At the DFT-LDA level, the point defect Sb_Zn (next to 1 Se and 3 Te) in trigonal ordered Mg0.25Zn0.75Se0.5Te0.5 in P3m1, trigonal (1 in 12) (remark: doubtful: it includes the strain energy of another functional's geometry) shows a substitutional energy of 2.5 eV.

At the evGW@r²SCAN level, the point defect He_i× in tetragonal ordered Mg0.5Zn0.5S in P-4m2, tetragonal (under +1.5% of biaxial strain in the (001) plane, 32-atom cell) shows a calculated largest spacing between adjacent energy levels near the Fermi level of 4.644 eV and a calculated energy gap between occupied and unoccupied states of 4.644 eV.

At the r²SCAN level, the tetragonal GaPtZr4 (101) surface in P4/mcc, tetragonal (8.4 Å film) shows an E_surf of 1.8 J/m^2.

According to GGA-PBEsol, a (110) film of Al3Ru2Mg (about 9 Å thick (on the ordered crystal's own axes), with Ga for the outermost Al) has a mean NN distance of 2.577 angstrom, a thickness between the outermost atoms of 7.175 angstrom and a separation between a replacement atom and the closest atom in the rest of the thin film of 2.532 angstrom.